Computed values

rev-vdW-DF2 predicts that the band of the C-H stretch of CH3 bonded to three Mo (one mode per cell) at the reacting site after the step OMe* → O* + CH3* (earlier: OMe is adsorbed alone) on bare (110)-oriented Mo (1.1 nm² supercell) (remark: not checked against measurements; the product may have lower forms) has a surface-normal component of the infrared intensity per cell of 0.1 km/mol.
HSE06 hybrid DFT gives the Si interstitial (Si_i) in zincblende ZnS (space group F-43m, cubic) (remark: this charge state isn't settled) a nearest-neighbour Si–S distance, charge state 0 of 2.04 Å and a nearest-neighbour Si–S distance, charge state -1 of 2.11 Å.
PBEsol on r²SCAN geometries predicts that a Zr atom occupying a Ti lattice site (ZrTi) in orthorhombic TiSi2 (space group Cmcm, orthorhombic) (remark: not checked against measurements) has a dissolution energy of Zr with elemental bulk Zr and Ti as reference states of 0.06 eV.
a mean-field microkinetic model on optB88-vdW//rev-vdW-DF2 (worse than guessing on published processes) gives thermal ALD of ZrSi2 on Si-terminated ZrSi2(021) (axes c < a < b) from ZrCl4, then SiH4 (doses: 10 Pa for 2 s then 100 Pa for 10 s, with 5 s purges) (remark: this model missed its lab check; some by-products' volatility is assumed) an ALD window lower temperature limit, 50–400 °C scan of 400 °C and an upper edge of the ALD window within the scanned range of 50 to 400 °C of 400 °C.
r²SCAN+rVV10 predicts that a polar o-phase (Pca21) Hf0.5Zr0.5O2 (100) film with 6 layers of metal ions and vacuum on both sides (c-axis polar, Hf and Zr planes alternating, (1×2) cell, no adsorbates, 1 Zn substituted for Hf and 1 O vacancy in each 51 Å² cell, dopants in the first cation layer at the face of lower vacuum level before doping) (remark: this method missed its lab check; the doped film is only metastable with the dopants in the middle; includes a rearrangement of a face with the dopants in the middle) has a segregation energy from the film center, negative if favorable of -1.676 eV per Zn.
CCSD(T) with measured sublimation enthalpies and rev-vdW-DF2's formation energy of the solid predicts that the reaction Ti(N(CH3)2)3Cp(g) + 1/2 Si2H6(g) → TiSi(s) + 3 CH3NCH2(g) + 5/2 C2H4(g) + 1/2 H2(g) has a reaction enthalpy at 298 K of 3.57 eV.
r²SCAN on r²SCAN+rVV10 geometries predicts that Br-substituted 2H-MoTe2 (P63/mmc, 1.56% of Te replaced, N_Br = 4.1×10²⁰ cm⁻³) (bulk, neutral dopants in a periodic supercell, pristine r2SCAN+rVV10 lattice constants, 3m site symmetry, SOC neglected) (remark: not checked against measurements; another form is close in energy, and other methods may prefer it) has an energy of the conduction valley at K relative to the band edge in the undoped host of 0.139 eV, a shift on doping of the K conduction valley relative to the conduction band minimum of 0.012 eV, an undoped-host depth of the valence-band extremum at K below the valence-band edge of 0.071 eV and a change upon doping in how far the K valence valley lies below the VBM of -0.002 eV.
HSE06 on r²SCAN geometries predicts that an O atom (bonded to 1 In and 2 Ga at 1.84 to 2.28 Å) in a-In–Ga–Zn–O with cation ratio In:Ga:Zn = 1:4:1 (quenched structure 4, no defects) (remark: such values missed their lab check; a learned potential made the glass) has a NQCC C_Q for ¹⁷O of 5.37 MHz.
r2SCAN meta-GGA gives vacancy-type Frank partial with interstitial Cl at its core, in cubic Si (space group Fd-3m, cubic) (Burgers vector 1/3⟨111⟩, line along ⟨110⟩, fault plane (111), core structure: 5/7 ring, with every atom fourfold, one defect per 15.4 Å of line) a distance between chlorine and its closest atom in the bulk, charge +1 of 2.14 Å and a Löwdin charge of Cl in the bulk, charge state +1 of 0.00 e.
TASK predicts that Hf on In's site near the interface of amorphous HfO2 on amorphous In2O3 (3.0 Å into the amorphous In2O3 from interface 1, at a site bonded to 6 O) (remark: one site in one model; a metastable level in HSE06; the glass itself may hold the carrier; includes a wider rearrangement of the stack; involves a charge at which the stack's own anions bond to each other; not converged with the cell's size) has a trap energy ET − EV for the +3/+2 transition, with respect to the a-In2O3 valence band of 0.86 eV.
r²SCAN-D4//ωB97X-D3(BJ) gives the gas-phase dissociative ionization e⁻ + RuH(hfac)(CO)2 → Ru(hfac)(CO)2⁺ + H + 2 e⁻ (hfac: hexafluoroacetylacetonato) (remark: not checked against measurements) a thermodynamic threshold (T = 0 K) of 11.32 eV.
r2SCAN meta-GGA predicts that N substituting for O near the a-Al2O3/a-InGaZnO4 interface (site with 2 Ga, 1 In and 1 Zn neighbors in amorphous InGaZnO4, 6.6 Å away from interface 2) (remark: one site in one model; one charge is only metastable; the glass itself may hold the carrier; includes a wider rearrangement of the stack; not converged with the cell's size; an unsure charge correction; the same calculation in HSE06 missed its lab check) has a trap energy ET − EV for the +4/+3 transition, with respect to the a-InGaZnO4 valence band of 1.77 eV.